{"formula": "Au2Cu", "case": "(001) film, about 11 Å thick, with Pd for the outermost Au", "xc": "HISS", "WF [eV]": 5.01}
{"formula": "(100)-oriented Nb₂CuSi₂ surface", "sg": "Immm", "case": "3.7 Å thick film", "xc": "WC", "WF [eV]": 3.96}